Crystal & Symmetry & Case & Theory & Electron effective mass [m_0] \\
\hline
Zr3HfO8 & #123 & at p = 1.5 GPa & r2SCAN+SOC & 0.90 \\
Pb2HfZrO6 & P4mm & +2% biaxial strain in the (100) plane & DFT-PBE & 0.33 \\